Simulation summary

| Compound | Space group | System | Method | Remark | Result |
|---|---|---|---|---|---|
| Ta | Im-3m | defect pair of oxygen at an interstitial site and the vacancy | RPBE | not checked against measurements | defect formation energy relative to the lowest-energy O site 1.95 eV |
| Cu-Al compound CuAl2 | I4/mcm | defect pair of oxygen at an interstitial site and a copper vacancy defect | GGA-PBEsol | not checked against measurements | relative formation energy of O (most stable site = 0) under extreme Cu-rich conditions, at which a native defect forms at no energy cost 1.24 eV; relative formation energy of O (most stable site = 0) under extreme Al-rich conditions, at which a native defect forms at no energy cost 0.35 eV; relative formation energy of O (most stable site = 0) at chemical potentials midway between the two limits 0.79 eV |